Computed values

Formula, Symmetry, Case, Theory, Remark, Electron work function [eV]
CoGe4Ir2, -, "film, in (110) orientation,, about 10 Å thick (on the ordered crystal's own axes), with Si for the outermost Ge", DFT-LDA, -, 5.03
FeNi2(110) surface, I4/mmm, 7.0 Å film, r2SCAN+rVV10, -, 4.75
AlBaGa(100) surface, P4/nmm, 6.7 Å film, HSE06 hybrid DFT, -, 2.86
BiCY3(10-10) surface, P63/mmc, 5.8 Å film, HSE06 hybrid DFT, -, 3.52
Co3Fe(11-20) surface, R-3m, 7.4 Å film, r2SCAN meta-GGA, -, 4.29
Co2La6Pd(11-20) surface, P-31m, 7.0 Å film, HSE12s, -, 2.70
Co5Ga4Mg(110) surface, P4/mmm, 8.1 Å film, HSE06 hybrid DFT, doubtful, 4.17
Zr4WZn3, P4/mmm, "(110) surface, 4.7 Å film", HSE06 hybrid DFT, -, 3.94
GeMoZr(100) surface, Pnma, 3.5 Å film, DFT (PBEsol), -, 3.59
BNi2Pd(001) surface, Cmcm, 13.3 Å film, r2SCAN meta-GGA, -, 4.16
Cu2Ti, -, "film, in (10-10) orientation,, about 7 Å thick, with Ir for the outermost Cu", HSE06 hybrid DFT, -, 5.12
CuTa(110) surface, P4/nmm, 7.9 Å film, HSE03, -, 4.32